[r²SCAN+rVV10] HfWO5 (hafnium tungsten oxide) (I4mm): average electron effective mass = 0.48 m_0
[PBE] Cr2PBi (P-6m2): D_calc = 7.784 g cm⁻³, mean distance to the closest neighbouring atom = 2.549 Å, cell parameter a = 3.452 Å, lattice parameter c = 7.109 Å, average of the 6 shortest interatomic distances from the Bi site = 2.971 Å